Computed values

At the ωB97M-V//r²SCAN+rVV10 level, tricarbonyl(trimethylenemethane)ruthenium adsorbed on a full inhibitor layer of aniline (bound by aniline + OH* → C6H6N* + H2O; 2.3 per nm²) on hydroxylated monoclinic ZrO2 (-111) surface with a bridging OH density of 4.5 nm⁻² (lateral cell area: 1.33 nm²) (remark: not checked against measurements) shows an adsorption energy for molecular (undissociated) adsorption, negative if favorable of -0.92 eV.